DFT results

PET-OMat-S (machine-learned potential) run on V11Ir (Immm, no. 71) finished: G_VRH = 44.56 GPa, VRH Young's modulus = 124.0 GPa, ν (Hill average) = 0.392, longitudinal sound speed in the polycrystalline material = 5.678 km s⁻¹, transverse wave speed cT in a polycrystalline solid = 2.398 km s⁻¹, Debye temperature ΘD from the average sound velocity = 339.5 K
MACE-MPA-0 (machine-learned potential) run on Re3ZrS4Te4 (R3m, no. 160) finished: G_VRH = 21.56 GPa, VRH Young's modulus = 57.29 GPa, second-order elastic constant C11 = 108.0 GPa, second-order elastic constant C12 = 46.96 GPa, second-order elastic constant C13 = 32.17 GPa, second-order elastic constant C33 = 74.84 GPa
PET-OMat-S (machine-learned potential) run on PbCdSn2S4 (Imma) finished: G_VRH = 23.67 GPa, VRH Young's modulus = 62.15 GPa, ν (Hill average) = 0.313, longitudinal sound speed in the polycrystalline material = 3.874 km s⁻¹, transverse wave speed cT in a polycrystalline solid = 2.021 km s⁻¹, Debye temperature ΘD from the average sound velocity = 231.6 K
DFT (r2SCAN) run on LaCdPSe (R-3m, no. 166), constrained to the LaCdPS lattice finished: G_VRH = 25.52 GPa, VRH Young's modulus = 68.55 GPa, second-order elastic constant C11 = 106.2 GPa, second-order elastic constant C12 = 61.72 GPa, second-order elastic constant C13 = 57.28 GPa